{"formula": "RhCoAu2", "sg": "C2/m", "case": "with the lattice vectors of RhCoPt2", "xc": "DFT-PBE", "density of states within about 0.2 eV of the Fermi energy [states/eV per atom]": 1.181, "average band velocity magnitude at EF [10⁵ m/s]": 2.923, "near-EF spin polarization [%]": -57.85, "highest spin magnetic moment among all atomic sites [μB]": 1.774}
{"formula": "Ag2GaAlO4", "sg": "P-3m1", "xc": "SevenNet-l3i5 (machine-learned potential)", "E_form [eV per atom]": -1.59}
{"formula": "Ti2Sn2SSe7", "case": "free-standing 2D crystal, with the lattice vectors of Zr2Sn2SSe7", "xc": "DFT-PBE", "remark": "doubtful", "work function [eV]": 5.83}
{"formula": "NaLiB2O4", "sg": "I-4", "xc": "DFT-PBE", "remark": "doubtful", "direction-averaged hole mass mh (harmonic mean) [m_e]": 3.402}
{"formula": "Ag2H2PCl", "sg": "Amm2", "xc": "PBE+D3(BJ)", "a-axis length [Å]": 3.553, "b lattice parameter [Å]": 4.095, "c-axis lattice parameter [Å]": 12.48, "volumetric mass density [g/cc]": 5.199, "mean nearest-neighbour distance [Å]": 1.991, "min. Ag–1NN distance [Å]": 2.047}
{"formula": "ScLuTa2O8", "sg": "P2", "case": "uniaxially strained by +1.5% along [001]", "xc": "DFT-PBEsol", "direction-averaged hole mass mh (harmonic mean) [m_e]": 2.401}
{"formula": "MgZn5O6", "sg": "Cm", "case": "-2.4% uniaxial strain along [100]", "xc": "MACE-MPA-0+D3(BJ) (machine-learned potential)", "elastic strain energy [meV/atom]": 2.439, "uniaxial normal stress (compression negative) [GPa]": -2.607}
{"formula": "CuCrTe2", "sg": "P-4m2", "xc": "r²SCAN+rVV10", "calculated bandgap [eV]": 0.00}
{"formula": "In2Ga2P3Bi", "sg": "Cm", "xc": "PET-OMat-S (machine-learned potential)", "lowest optical phonon frequency at Γ (imaginary shown as negative) [cm-1]": 35.10}
{"formula": "In2O", "sg": "Pn-3m", "xc": "DFT-PBEsol", "density of states within about 0.2 eV of the Fermi energy [states/eV per atom]": 0.522, "elastic stiffness constant C11 [GPa]": 76.17, "elastic stiffness constant C12 [GPa]": 48.88, "elastic stiffness constant C44 [GPa]": -10.88}
{"formula": "In4SbAs2P", "sg": "P-42m", "xc": "GFN1-xTB (tight binding)", "remark": "without LO-TO splitting", "highest optical phonon frequency at Γ [cm-1]": 318}
{"formula": "ordered MnS0.5Se0.5", "sg": "C2/m", "case": "+1.6% uniaxial deformation along [001], cell otherwise fixed", "xc": "DFT-HSE06", "highest spin magnetic moment among all atomic sites [μB]": 4.400}
{"formula": "hcp Re", "xc": "DFT-PBE", "density of states within about 0.2 eV of the Fermi energy [states/eV per atom]": 0.850, "average band velocity magnitude at EF [10⁵ m/s]": 5.511}
{"formula": "Ba2RuNbO6", "sg": "P4/mmm", "case": "under biaxial strain of -1.5% in the (110) plane", "xc": "vdW-DF2", "calculated bandgap [eV]": 0.00}
{"formula": "HfW2N3", "sg": "I4/mmm", "xc": "DFT-r2SCAN", "calculated bandgap [eV]": 0.00}
{"formula": "NbW2Mo2", "sg": "Fmmm", "xc": "PET-MAD-S 1.6 (machine-learned potential)", "remark": "without LO-TO splitting", "highest optical phonon frequency at Γ [cm-1]": 204}